compound; case; method; remark; result
reaction Ru(cymene)(chd)* → Ru(cyclo[CH2CHCHCHCHCH])(cymene)* + H* on Ru(0001) precovered with 7.5 O per nm²; 1.59 nm² cell, chd: 1,3-cyclohexadiene, cymene: p-cymene; RPBE//rev-vdW-DF2; includes a transfer of charge that depends on the cell, and is probably overstated; activation barrier from the adsorbed reactant 1.34 eV
CH₃O* → HCHO* + H* on Rh(100); -; RPBE//rev-vdW-DF2; -; activation barrier from the adsorbed reactant 0.67 eV
the reaction MoF5* → MoF4* + F* on Mo(110) precovered with 10.7 O per nm²; 1.12 nm² cell; optB88-vdW//rev-vdW-DF2; "the same calculation in rev-vdW-DF2 missed its lab check on clean surfaces' barriers; the layer rearranges into a higher form than its reference, and a lower one may exist; an adsorbed state may be short-lived; it may split as it lands; the layer has a lower arrangement that the search missed; the barrier may be too high, as the path starts above the reactants' lowest state"; activation barrier from the adsorbed reactant 1.01 eV
decomposition of surface-bound CH₃OH to surface-bound CH₃O and H on Ir(111) with 7.8 coadsorbed Cl atoms per nm²; 1.03 nm² surface supercell; optB88-vdW//rev-vdW-DF2; "the same calculation in rev-vdW-DF2 missed its lab check on clean surfaces' barriers; the layer rearranges into a higher form than its reference, and a lower one may exist; the search may have missed a lower arrangement of the layer"; "activation barrier from the adsorbed reactant 1.44 eV; reverse activation barrier from the separately adsorbed products 0.49 eV; energy of the transition state relative to the gas-phase reactant 0.75 eV; energy of the transition state less that on the clean surface, both relative to the gas 0.74 eV"